Calculated properties

Within ωB97M-V//ωB97X-D3(BJ), the gas-phase electron-impact dissociative ionization SbF$_{2}$Br + e⁻ → Br⁺ + SbF$_{2}$ + 2e⁻ (remark: not checked against measurements) is found to have a reaction threshold energy from thermochemistry at 0 K of 14.64 eV.

An O atom (of a hydroxyl; neighbours In at 2.18 Å (which has 6 O), In at 2.19 Å (6 O); H at 0.981 Å; 0.98 Å from the defect) at interstitial H (charge +1; as a hydroxyl; nearest metals In at 2.7 Å, In at 2.7 Å, In at 2.7 Å, Ga at 3.0 Å and In at 3.3 Å) in amorphous indium-gallium oxide (1:1 In:Ga) (broadening = 1 eV, energy calibrated to expt. ZnO peak) was studied in LAK with a full core hole on r²SCAN geometries (remark: not checked against measurements; a learned potential made the glass), where its O K-edge XAS peak cross-section (1st of 3 peaks) equals 0.81 Mb, its O K-edge XANES peak height (absolute cross section, 2nd of 3 peaks) equals 1.04 Mb and its σ$_{peak}$ (O K-edge XAS, peak 3 of 3) equals 1.15 Mb.

Within rev-vdW-DF2 on r²SCAN+rVV10 geometries, single Cs atom on suspended graphene with a hexavacancy (one C6 ring missing) whose 6 rim atoms are each saturated with one H (remark: not checked against measurements) is found to have a through-sheet diffusion barrier from where the atom lands of 3.18 eV.

Within optB88-vdW//r²SCAN+rVV10, trimethoxy(propyl)silane adsorbed on AlN(0001) with 0.75 ML NH$_{2}$ + 0.25 ML NH$_{3}$ on the surface Al atoms (surface cell area 1.00 nm²) (remark: not checked against measurements; the polar slab has an unscreened field) is found to have a molecular ΔE$_{ads}$ (negative for binding) of -0.99 eV.

*CH$_{2}$NCCH + *O → *CHCNCH + *OH on Ru(10-11) was studied in harmonic transition-state theory on optB88-vdW//rev-vdW-DF2 (remark: the same calculation in rev-vdW-DF2 missed its lab check on barriers), where its log10 k$_{fwd}$ (s⁻¹ per site, unit coverages) at 200 °C equals -5.6, its log10 k$_{fwd}$ (s⁻¹ per site, unit coverages) at 300 °C equals -2.2, its log10 k$_{fwd}$ (s⁻¹ per site, unit coverages) at 400 °C equals 0.2 and its 300 °C reverse rate constant per site at unit coverages, log10(k/s⁻¹) equals 3.1.

Within r²SCAN+rVV10 + transition-state theory with a kT/h prefactor, a Si dangling bond (backed by three Si, a model of the Pb1 centre) near the interface of interface between SiO$_{2}$ and Si(001) (0.6 Å into the Si from interface 2, total charge 0, reaction: Si-H + H′2 → Si-H′ + HH′) (remark: one path at one site in one model; the same calculation in HSE06 missed its lab check) is found to have a log10 of the zero-point-energy-corrected forward reaction frequency in Hz (s⁻¹) at 125 °C of -18.4, a log10 of the zero-point-energy-corrected forward reaction frequency in Hz (s⁻¹) at 400 °C of -5.4, a log10 k$_{r}$ (s⁻¹, ZPE-corrected, T = 125 °C) of -20.9 and a log10 k$_{r}$ (s⁻¹, ZPE-corrected, T = 400 °C) of -6.8.

An O atom (bonded to 2 In, 1 Ga and 1 Zn; 3.36 Å from the defect) at interstitial H (charge -1; as a hydroxyl; nearest metals Zn at 2.3 Å, Ga at 2.5 Å, Zn at 2.8 Å, Ga at 2.9 Å and Ga at 3.2 Å) in InGaZnO$_{4}$ in the amorphous phase was studied in HSE06 on r²SCAN geometries (remark: such values missed their lab check; a learned potential made the glass; it may ionize in a larger cell; metals trap two of the electrons, and in HSE06 such forms are almost never as stable as charge +1; includes a lasting rearrangement of the glass), where its ¹⁷O quadrupolar coupling constant C_Q equals 1.13 MHz.

Pt on Si's site in diamond cubic Si (space group Fd-3m) (charge +1, 1 unpaired electron, no free-carrier scattering, 1e20 defects/cm³) was studied in HSE06 (partly with r²SCAN force constants) + T-matrix and Boltzmann transport (remark: the same calculation in r2SCAN missed its lab check on dopants that give free carriers; leaves out scattering by the defect's spin or reorientation; rough, as its electronic state depends on the k-points), where its average inverse relaxation time for phonon-defect scattering at 1 THz (mass term only) equals 1.3 ns⁻¹, its average inverse relaxation time for phonon-defect scattering at 1.5 THz (mass term only) equals 11 ns⁻¹, its average inverse relaxation time for phonon-defect scattering at 2 THz (mass term only) equals 130 ns⁻¹, its average inverse relaxation time for phonon-defect scattering at 3 THz (mass term only) equals 150 ns⁻¹, its average inverse relaxation time for phonon-defect scattering at 4 THz (mass term only) equals 76 ns⁻¹ and its average inverse relaxation time for phonon-defect scattering at 6 THz (mass term only) equals 73 ns⁻¹.

Within r²SCAN on r²SCAN+rVV10 geometries, the reaction B-O + NH3 → B-NH2 + H-O of one molecule with one B-O bond in BPSG oxide with atomic ratios B/Si = 3/14 and P/Si = 2/14 (simulation cell Si$_{28}$B$_{6}$P$_{4}$O$_{75}$) (for the bond that gave the lowest TS in the search) (remark: barely checked against measurements; the glass is a bond-switching model; probably about 0.2 eV too low, to judge by coupled cluster on molecules) is found to have an E$_{a}$ (from the molecule's lowest state next to the bond) of 1.00 eV.

Within rev-vdW-DF2, Co(CO)$_{2}$(NO) on the Co/Si-terminated (100) surface of CoSi (remark: some starts fell apart, so it may be short-lived) is found to have a net adsorbate charge (Bader partitioning of the electron density) of -0.56 e, an adsorbate-induced work function change, one adsorbate per 1.17 nm² of 0.67 eV and a top harmonic vibrational frequency of the adsorbed species of 2002 cm^-1.

Within PBE0-D3(BJ)//ωB97X-D3(BJ), the gas-phase ion-pair formation e⁻ + GeMe2I → GeMe2⁺ + I⁻ + e⁻ (remark: not checked against measurements) is found to have a reaction threshold energy from thermochemistry at 0 K of 6.85 eV.

Within RPBE//rev-vdW-DF2, CH$_{2}$CHO on the (111) surface of iridium (remark: the same calculation in rev-vdW-DF2 missed its lab check) is found to have a formation energy taking CH$_{4}$(g), H$_{2}$O(g) and H$_{2}$(g) as reference states of 3.04 eV.